Calculated properties

We ran PET-OMat-S (machine-learned potential) on substitutional Sr on the Na site (Sr<sub>Na</sub>) in NaAg<sub>3</sub>ZrSe<sub>4</sub> [P-43m] (on 1 of 4 sublattice sites) and found that its substitution energy is -1.16 eV. When C substituting for N (site 3 of 7) in Sc4In3N7 [Imm2] (1 in 14) is calculated with r2SCAN+D3(BJ), the substitution energy is 3.87 eV. When P substituting for Sb in LaZnSbS [R-3m] (1 in 8) is calculated with WC (remark: doubtful: it includes the strain energy of another functional's geometry), the substitution energy is -0.20 eV. We ran hybrid DFT (HSE06) on substitutional Co on the vanadium site (Co<sub>V</sub>) in Cr3Si-type V<sub>3</sub>Pt (on 1 of 24 sublattice sites) and found that its substitution energy is 1.43 eV. We ran DFT (r2SCAN) on substitutional Na on the Mg site (Na<sub>Mg</sub>) in MgCd<sub>2</sub>ZnTe<sub>4</sub> [Pmm2] (on 1 of 4 sublattice sites) and found that its substitution energy is 1.36 eV. When substitutional Br on the Se site (Br<sub>Se</sub>) (site 3 of 3) in Sc<sub>5</sub>TeSe<sub>5</sub> [P-1] (on 1 of 15 sublattice sites) is calculated with DFT (r2SCAN), the substitution energy is 0.80 eV. We ran DFT (PBEsol) on substitutional Al on the Ge site (Al<sub>Ge</sub>) in BaAuGe [P2<sub>1</sub>3] (on 1 of 8 sublattice sites) and found that its substitution energy is 0.21 eV. When substitutional As on the Sb site (As<sub>Sb</sub>) in Ba<sub>2</sub>Au<sub>4</sub>Ga<sub>3</sub>Sb [P-4m2] (on 1 of 4 sublattice sites) is calculated with r2SCAN+SOC (remark: doubtful: it includes the strain energy of another functional's geometry), the substitution energy is 0.09 eV. We ran MACE-MPA-0 (machine-learned potential) on substitutional Li on the Nb site (Li<sub>Nb</sub>) in NbIr [P4/mmm] (on 1 of 16 sublattice sites) and found that its substitution energy is 0.83 eV. We ran DFT (r2SCAN) on substitutional Al on the Pb site (Al<sub>Pb</sub>) (next to 6 Te) in Pb<sub>7</sub>S<sub>2</sub>Te<sub>5</sub> [P-1] (on 1 of 14 sublattice sites) and found that its substitution energy is 0.92 eV. We ran DFT (r2SCAN) on substitutional Cd on the Mg site (Cd<sub>Mg</sub>) in BaCaMgAu<sub>2</sub> [I-4m2] (on 1 of 5 sublattice sites) and found that its substitution energy is -0.18 eV. We ran DFT (PBEsol) on substitutional Si on the In site (Si<sub>In</sub>) (site 3 of 4) in In<sub>3</sub>AsSb<sub>2</sub> [P-4m2] (on 1 of 12 sublattice sites) (remark: doubtful) and found that its substitution energy is 0.96 eV. When substitutional Mg on the Zn site (Mg<sub>Zn</sub>) in LaAu<sub>2</sub>Zn<sub>2</sub> [I4/mmm] (on 1 of 10 sublattice sites) is calculated with r2SCAN+SOC, the substitution energy is -0.25 eV. We ran vdW-DF2 on substitutional Ga on the Pt site (Ga<sub>Pt</sub>) in Sr<sub>2</sub>TiPtO<sub>6</sub> [I4/m] (on 1 of 4 sublattice sites) (remark: doubtful: it includes the strain energy of another functional's geometry) and found that its substitution energy is -2.83 eV. We ran PET-MAD-S 1.6 (machine-learned potential) on substitutional Se on the P site (Se<sub>P</sub>) (next to 1 B) in Al<sub>2</sub>BP<sub>2</sub>As [P3m1] (on 1 of 18 sublattice sites) and found that its substitution energy is -0.11 eV. When substitutional Al on the Pb site (Al<sub>Pb</sub>) (site 1 of 2) in Pb<sub>2</sub>HfSnO<sub>6</sub> [R3] (on 1 of 6 sublattice sites) is calculated with DFT (PBEsol), the substitution energy is -1.39 eV.